Q: What does optB88-vdW give for rock salt niobium(IV) carbide ([111] axis strained by +2.25%, remaining dimensions unchanged)?
A: The lowest optical phonon at the zone centre (negative if imaginary) is 483.2 cm⁻¹.

Q: What does r2SCAN+SOC give for NiAs-type SnCu [P63/mmc] ((0001) biaxial strain, ε = +2%) (remark: doubtful)?
A: The energy relative to the unstrained cell is 8.052 meV/atom.